DFT results

Ge-doped Σ7 (321)[-111] symmetric tilt grain boundary in bcc Mo, A = 0.93 nm² per solute | r²SCAN (remark: not checked against measurements) | solute energy at the most stable free-surface site on either side of the fracture, relative to substitutional solution in bulk Mo (negative = segregates) -2.11 eV